Computed values

optB88-vdW predicts that PdSn6Bi2 (P31m, #157) has a density of states within about 0.4 eV of the Fermi level of 0.450 states/eV per atom.
PBE0-1/3 gives KAgCl3 (C2/c, #15) a calculated widest gap near the Fermi level of 3.718 eV and a calculated gap between filled and empty levels of 1.000 eV.
HSE06 predicts that the (100) surface of Rb2CdF2Cl2 (I4/mmm) (4.6 Å film) has a calculated smallest direct gap of 5.557 eV.
MACE-MPA-0 (machine-learned potential) predicts that a neutral missing copper atom in Rh3Cu (C2/m, #12) (Cu-rich case, periodic cell with 32 atoms) has a formation energy of 1.57 eV.
PBEsol predicts that TiMnFeAl (F-43m, #216) has an elastic constant C12 of 142.4 GPa, an elastic constant C44 of 118.8 GPa, a largest spin moment on one atom of 1.571 μB, a Poisson's ratio (Hill average) of 0.283, a longitudinal speed of sound in a polycrystal of 7.103 km/s and a transverse speed of sound in a polycrystal of 3.907 km/s.
r2SCAN-L gives Ni6TiSi2Ge2 (Amm2, #38) a density of states within about 0.4 eV of the Fermi level of 0.572 states/eV per atom.
r2SCAN predicts that Sc6Ru5Ge (Immm, #71) has a density of states within about 0.4 eV of the Fermi level of 0.412 states/eV per atom.
PBEsol predicts that Gd2S3-type Sc2O3 has a calculated band gap of 2.30 eV. As measured, Sc2O3 (Ia-3) has a band gap of 5.9 eV (single crystal).
HSE06 gives RbCdInI4Br2 (C2, #5) (remark: doubtful) a hole mass (harmonic mean over directions) of 2.548 m_e.
PBEsol predicts that Mg15ReP8N24 (P1) has a largest spin moment on one atom of 1.361 μB.
PBEsol gives a (110) slab of TiPt2Cu (P4/mmm, #123) (4.6 Å thick) a density of states within about 0.2 eV of the Fermi level of 0.412 states/eV per atom.
HSE06 predicts that Mg3Y3AgZn2 (P-62m) has a calculated band gap of 0.00 eV.
vdW-DF-cx predicts that Fe2TlS2 (I4/mmm, #139) has a calculated band gap of 0.00 eV.
r2SCAN gives a neutral missing nitrogen atom (next to 6 Hf) in Hf2VN3 (P-3m1, #164) (24-atom supercell, referenced to the pure elements) (remark: doubtful) a formation energy of 2.69 eV.
LDA gives zirconium substituting for aluminum in WAl12 (Im-3, #204) (substitution level 1/24) a density of states within about 0.4 eV of the Fermi level of 0.392 states/eV per atom.
HSEsol predicts that a (10-10) slab of AuBi (P63/mmc, #194) (7.9 Å thick) (remark: doubtful: it includes the strain energy of another functional's geometry) has a surface energy of 0.46 J/m².
r2SCAN gives a neutral H interstitial in La3FeGa3Ge2 (P31m) (27-atom cell, from the pure elements) (remark: doubtful: the cells may be in different spin or electronic states, so their differences needn't come from the stated change) a formation energy of -0.97 eV.
HSE06 gives Y2PTe (P63/mmc, #194) a calculated band gap of 0.00 eV.
r2SCAN predicts that bismuth substituting for tantalum (site 3 of 3) in Ta3Nb2V2N7 (P3m1, #156) (16.7% Bi doping) (remark: doubtful) has a net spin moment of the cell of 0.186 μB and a largest spin moment on one atom of 0.034 μB.
PET-MAD-S 1.6 (machine-learned potential) predicts that Sc4PTeS2 (Imma, #74) has a bulk modulus of 86 GPa.
HSE06 predicts that La3YPt8 (Cm, #8) has a density of states within about 0.4 eV of the Fermi level of 0.357 states/eV per atom.
MACE-MPA-0 (machine-learned potential) predicts that a 2D slab of PtPdTe3Se (P3m1, #156) (thickness 1 layer) (remark: doubtful: it includes the strain energy of another functional's geometry) has a formation energy of -0.33 eV per atom.
TASK gives a (11-20) slab of Rb2NaMnH6 (P-3m1, #164) (8.9 Å thick) (remark: doubtful) a work function of 1.25 eV.
r2SCAN+SOC gives a neutral missing silver atom in Hf2AgZn2 (P4/mbm, #127) (supercell of 30 atoms) a density of states within about 0.4 eV of the Fermi level of 0.591 states/eV per atom.
HSE06 predicts that the (010) surface of GaNbO4 (P2/c) (16.7 Å film) has an electron affinity of 3.93 eV.
HSE06 predicts that a (100) slab of Pd8Au2Te (C2/m, #12) (20.6 Å thick) has a density of states within about 0.2 eV of the Fermi level of 0.424 states/eV per atom.
r2SCAN predicts that Mo substituting for Sn in chalcopyrite CdSnAs2 (I-42d) (1 in 8) has a lattice constant a of 6.129 Å, a lattice constant c of 11.94 Å, a mean distance from the doped site to its 4 nearest neighbours of 2.467 Å and a change in volume per atom of -1.241 %.
PBEsol gives CdZnS2 (Pna21) a calculated smallest direct gap of 1.514 eV.
MACE-MPA-0 (machine-learned potential) predicts that Cs4SnPb3Br12 (I4/m, #87) has a volume of 41.9 Å³ per atom.
TM gives FeCo7 (P-6m2, #187) a density of states within about 0.4 eV of the Fermi level of 0.947 states/eV per atom, a spin polarisation near the Fermi level of -62.35 % and a largest spin moment on one atom of 2.491 μB.
HSEsol predicts that CaHfO3 (R-3) has a calculated band gap of 6.56 eV.
MS-PBEl predicts that a neutral N interstitial in Zr3Mo3N4 (R32) (40-atom cell, from the pure elements) (remark: doubtful: it includes the strain energy of another functional's geometry) has a formation energy of -0.40 eV.